First-principles data

- Ag5Ga4 (I4/mmm, tetragonal): WC density of states within about 0.2 eV of the Fermi level 0.300 states/eV per atom
- Sc2Pt2In(101) surface (P4/mbm, tetragonal), 12.1 Å slab: GGA-PBEsol (remark: doubtful) density of states within about 0.2 eV of the Fermi level 0.694 states/eV per atom
- BaRuP(100) surface (P4/nmm, tetragonal), 4.0 Å slab: vdW-DF2 (remark: doubtful) density of states within about 0.2 eV of the Fermi level 1.225 states/eV per atom
- Pb8Te(001) surface (I4/mmm, tetragonal), 7.5 Å slab: GGA-PBEsol (remark: doubtful) density of states within about 0.2 eV of the Fermi level 0.684 states/eV per atom
- ZrTi3C2S2 (P3m1), (11-20) surface, 8.1 Å film: GGA-PBEsol density of states within about 0.2 eV of the Fermi level 0.491 states/eV per atom
- TaPd3(100) surface (Pmmn, orthorhombic), 9.1 Å slab: r²SCAN+SOC density of states within about 0.2 eV of the Fermi level 0.655 states/eV per atom
- BaZnGa(010) surface (Pnma, orthorhombic), 9.7 Å slab: r²SCAN density of states within about 0.2 eV of the Fermi level 0.455 states/eV per atom
- EuPd3 (Pm-3m, cubic): GGA-PBEsol density of states within about 0.2 eV of the Fermi level 2.783 states/eV per atom, mean Fermi velocity 0.978 10⁵ m/s, spin polarisation near the Fermi level 79.27 %, largest spin moment on one atom 6.432 μB
- TaNb3C2(100) surface (Pmn21, orthorhombic), 4.6 Å slab: GGA-PBEsol density of states within about 0.2 eV of the Fermi level 0.593 states/eV per atom
- HfPt8 (I4/mmm, tetragonal): GGA-PBEsol density of states within about 0.2 eV of the Fermi level 0.908 states/eV per atom, shear modulus (Hill average) 97.12 GPa, Young's modulus (Hill average) 260.3 GPa, elastic constant C11 415.1 GPa, elastic constant C12 173.1 GPa, elastic constant C13 225.6 GPa
- ScAg2Zn (P4mm), (110) surface, 4.7 Å film: r²SCAN+D3(BJ) density of states within about 0.2 eV of the Fermi level 0.802 states/eV per atom
- IrRh2Ni2Al5(11-20) surface (R3m, rhombohedral), 6.2 Å slab: r²SCAN (remark: doubtful) density of states within about 0.2 eV of the Fermi level 0.460 states/eV per atom
- ZrRhAs (P-62m, hexagonal): GGA-PBEsol density of states within about 0.2 eV of the Fermi level 0.457 states/eV per atom, shear modulus (Hill average) 80.23 GPa, Young's modulus (Hill average) 211.2 GPa, elastic constant C11 286.2 GPa, elastic constant C12 139.8 GPa, elastic constant C13 148.3 GPa
- Hf3IrAu2Al3(10-10) surface (P-62m, hexagonal), 11.6 Å slab: DFT-LDA density of states within about 0.2 eV of the Fermi level 0.537 states/eV per atom
- platinum monoboride (PtB) (I4/mmm, tetragonal), (100) surface, 9.5 Å slab: HSE density of states within about 0.2 eV of the Fermi level 0.231 states/eV per atom
- Ta5W6Mo(001) surface (Immm, orthorhombic), 20.3 Å slab: r²SCAN density of states within about 0.2 eV of the Fermi level 0.636 states/eV per atom